At the rev-vdW-DF2 level, the reaction Mo(N(CH3)2)* → Mo* + N(CH3)2* on Mo(111) (remark: this method puts whole depositions too far uphill) shows a reaction energy (each species adsorbed separately) of 0.22 eV.
At the rev-vdW-DF2//r2SCAN+rVV10 level, the reaction HfCp(NMe2)3 → C11H22HfN3* + H* (by C-H scission; HfCp(NMe2)3 = (cyclopentadienyl)tris(dimethylamido)hafnium) at a full inhibitor layer of benzenethiol (bound by PhSH → C6H5S* + ½ H2; 5.4 per nm²), less one molecule per cell, on clean copper (111) surface (1.48 nm² supercell) (remark: not checked against measurements; a product has no bond to the surface, and might desorb; a surface atom is drawn up, over an unknown barrier) shows a reaction energy (from the separated reactants to the adsorbed products) of 0.95 eV.
According to rev-vdW-DF2, CH₃OH(ad) → CH₃O(ad) + H(ad) on EtCp/Ru(0001) (EtCp precoverage 1.9 × 10¹⁴ cm⁻²) (surface cell area 1.59 nm²) (remark: not checked against measurements) has a reaction energy (each species adsorbed separately) of -0.74 eV.
According to rev-vdW-DF2, the reaction Hdmap* → dmap* + H* on Ni(111) (Hdmap: 1-dimethylamino-2-propanol, dmap: 1-dimethylamino-2-propoxide) (remark: not checked against measurements) has a reaction energy (each species adsorbed separately) of -0.84 eV.
According to RPBE//r2SCAN+rVV10, the ligand transfer O* + Hhfac → O-H* + hfac*, which hands hfac to a top Mg atom (originally bonded to 5 O) on clean MgO(100) slab (1.41 nm² surface cell) (remark: not checked against measurements) has a reaction energy (from the separated reactants to the product) of -0.19 eV.
According to RPBE//rev-vdW-DF2, CH₃CH₂CHC_ads → CH₃CHCHC_ads + H_ads on silicon-terminated Mo₃Si(110) (remark: not checked against measurements) has a reaction energy (each species adsorbed separately) of 0.44 eV.
At the RPBE//rev-vdW-DF2 level, the surface dissociation step Ti(NH)I* + * → TiNI* + H* on N/Ti-terminated TiN(100) (remark: this method puts whole depositions too far uphill) shows a reaction energy (each species adsorbed separately) of 0.84 eV.
At the optB88-vdW//rev-vdW-DF2 level, the reaction Ir(acac)3* + O* → Ir(CH3C(O)CC(CH3)O)(acac)2* + OH* on Ir(111) (acac: acetylacetonate) (remark: this method puts whole depositions too far uphill) shows a reaction energy (each species adsorbed separately) of -0.65 eV.
At the rev-vdW-DF2 level, AlH₂F_ads → AlH₂_ads + F_ads on aluminum-terminated Al₃Ta(110) (remark: this method puts whole depositions too far uphill) shows a reaction energy (each species adsorbed separately) of 0.64 eV.
At the rev-vdW-DF2 level, the reaction TaCp(CO)* → Ta(CO)* + (Cp)* on Si-terminated TaSi2(10-12) (remark: this method puts whole depositions too far uphill; the surface itself rearranges) shows a reaction energy (each species adsorbed separately) of 1.46 eV.
According to rev-vdW-DF2, the reaction Mo(NH)Cl2* → Mo(NH)Cl* + Cl* on Mo/N-terminated β-Mo2N(001) (remark: this method puts whole depositions too far uphill) has a reaction energy (each species adsorbed separately) of -0.38 eV.
At the RPBE//rev-vdW-DF2 level, Ti(C₂H₅)(CH₃)Cl₂* -> Ti(C₂H₄)(CH₃)Cl₂* + H* on γ-TiAl(110) with Al termination (remark: this method puts whole depositions too far uphill) shows a reaction energy (each species adsorbed separately) of 0.27 eV.